Simulation summary

[scalar-relativistic ωB97M-V] Mo + Cd system (two neutral atoms in free space), lowest-energy state found, with respect to the isolated atoms (remark: not checked against measurements): interatomic potential energy U(r) at r = 0.35 Å = 8080.7 eV, interatomic potential energy U(r) at r = 0.4 Å = 5549.3 eV, interatomic potential energy U(r) at r = 0.45 Å = 3946.7 eV, interatomic potential energy U(r) at r = 0.5 Å = 2907.5 eV, interatomic potential energy U(r) at r = 0.6 Å = 1671.6 eV, interatomic potential energy U(r) at r = 0.7 Å = 982.5 eV